DFT results

## W-site Ru in amorphous Ni$_{55}$W$_{45}$, mean of the per-site values
DFT-r2SCAN results
remark: this method missed its lab check; a learned potential made the glass; only 1 site gave a value; sites were chosen for an easy hop of the host's atom
activation energy of the vacancy hop relative to W's own (barrier difference less binding): -0.21 eV

## (100)-oriented Si$_{0.5}$Ge$_{0.5}$ in the 2×1 dimer reconstruction with one chemisorbed H at every dimer atom, surface Ge atom (bonded to H, Si and Ge, and to O of the adsorbate; level with the adsorbate-free surface's top heavy atom) beside reacted O3 (split into O (on Si) and O2 (on Ge and Si)), at a coverage of 0.82/nm²
PBEsol ΔSCF on r2SCAN+rVV10 geometries results
remark: one random arrangement of the alloy; a 3p hole stands in for the 3d one; other products may be lower
core-level Ge 3d5/2 binding energy (from the vacuum level of the adsorbate-free surface, calibrated to one measured line): 34.45 eV
core-level Ge 3d5/2 binding-energy shift (relative to the substrate's own line): 0.77 eV